## a-SiO2 with OH coverage of 4.1 nm⁻², Al atom (in C4H10AlO; bonded to O and C, and to 2 O of the surface) of the adsorbed product of the step O-H* + AlMe2(OiPr) → O-AlMe(OiPr)* + CH4, 0.69 nm⁻² coverage
HSE06 ΔSCF on r2SCAN+rVV10 geometries results
remark: not checked against measurements; one small patch, and a learned potential made the glass; the surface is metastable, as it has a lower form; the product may have lower forms
Al 2p3/2 CLS (ref. Al bonded to O and 2 C in gas-phase DMAI): 0.17 eV

## clean (110) surface of tungsten, Al atom (bonded to O and 2 C, and to 2 W of the surface) of intact adsorbed AlMe2(OiPr), 0.88 nm⁻² coverage
r2SCAN ΔSCF on r2SCAN+rVV10 geometries results
remark: not checked against measurements; at best metastable, as a reacted form is lower
core-level Al 2p3/2 binding-energy shift (relative to Al bonded to O and 2 C in gaseous AlMe2(OiPr), after adding the adsorbate-free surface's work function): -1.82 eV
initial-state part of the Al 2p3/2 shift (relative to Al bonded to O and 2 C in gaseous AlMe2(OiPr), after adding the adsorbate-free surface's work function): 1.00 eV
final-state (screening) part of the Al 2p3/2 shift (relative to Al bonded to O and 2 C in gaseous AlMe2(OiPr), after adding the adsorbate-free surface's work function): -2.82 eV